Computed values

Al2O3(0001) (α phase, clean surface), C atom (in C6H16NSi; bonded to 3 H and C; one of 4 alike) of the adsorbed product of the step SiH3* → SiH2* + H* (earlier: SiH3(NiPr2) dissociates at its bond to NiPr2), surface coverage 0.73 nm⁻²
functional: HSE06 ΔSCF on r2SCAN+rVV10 geometries
remark: not checked against measurements; the product may have lower forms
C 1s binding energy shift relative to C bonded to 3 H and C in gas-phase SiH3(NiPr2): -1.20 eV

hydroxylated (-111) surface of monoclinic HfO2 with 2.3 terminal and 2.3 bridging OH groups per nm², C atom (bonded to 3 H and O; one of 3 alike) of intact adsorbed Si(nPr)(OMe)3, surface coverage 0.76 nm⁻²
functional: r2SCAN ΔSCF on r2SCAN+rVV10 geometries
remark: not checked against measurements
core-level C 1s binding-energy shift (relative to C bonded to 3 H and O in gaseous Si(nPr)(OMe)3, a mean over 3 such atoms): -0.88 eV
initial-state part of the C 1s shift (relative to C bonded to 3 H and O in gaseous Si(nPr)(OMe)3, a mean over 3 such atoms): 0.36 eV
final-state (screening) part of the C 1s shift (relative to C bonded to 3 H and O in gaseous Si(nPr)(OMe)3, a mean over 3 such atoms): -1.24 eV

amorphous Si3N4 with 4.3 NH2 and 4.3 NH per nm², C atom (in a molecule with no bond to the surface; bonded to H, 2 C and Ru; one of 8 alike) of intact adsorbed Ru(EtCp)2, coverage 0.86 per nm²
functional: HSE06 ΔSCF on r2SCAN+rVV10 geometries
remark: not checked against measurements; one small patch, and a learned potential made the glass; the surface is metastable, as it has a lower form
core-level C 1s binding-energy shift (relative to C bonded to H, 2 C and Ru in gaseous Ru(EtCp)2, a mean over 8 such atoms): -0.90 eV

bare monoclinic ZrO2(-111), C atom (bonded to 3 H and In; C-In 2.16 Å) of intact adsorbed InMe3, coverage 0.75 per nm²
functional: PBEsol ΔSCF on r2SCAN+rVV10 geometries
remark: not checked against measurements
C 1s XPS chemical shift vs. gas-phase In(CH3)3 (C bonded to 3 H and In): -1.03 eV